Computed values

P in Cmce, orthorhombic, cleavage along the (010) plane, A17 structure, setting a < c < b, interplanar spacing at the cut 3.22 Å
functional: r2SCAN+rVV10
unrelaxed E_sep (opening δ = 1.05 Å): 0.186 J/m²
unrelaxed E_sep (opening δ = 1.4 Å): 0.246 J/m²
unrelaxed E_sep (opening δ = 1.9 Å): 0.308 J/m²
unrelaxed E_sep (opening δ = 2.6 Å): 0.360 J/m²
unrelaxed E_sep (opening δ = 3.6 Å): 0.396 J/m²
energy per unit area to pull the two halves far apart without relaxation: 0.446 J/m²